DFT results

Ag2AuCuPd5Sn3 (Cm)
functional: BEEF-vdW
electronic DOS in a window of about ±0.4 eV centered on the Fermi energy: 0.373 states/eV per atom

AlC2Zr3 MAX phase (P63/mmc)
functional: MS0
electronic DOS in a window of about ±0.4 eV centered on the Fermi energy: 0.271 states/eV per atom

PPt5Sn (P4/mmm), neutral tin vacancy (VSn), calculated in a cell of 28 atoms
functional: r²SCAN+SOC
electronic DOS in a window of about ±0.4 eV centered on the Fermi energy: 0.274 states/eV per atom

CuIn4Mg (I4/mcm), neutral copper on the indium site (CuIn), calculated in a cell of 24 atoms
functional: rev-vdW-DF2
electronic DOS in a window of about ±0.4 eV centered on the Fermi energy: 0.355 states/eV per atom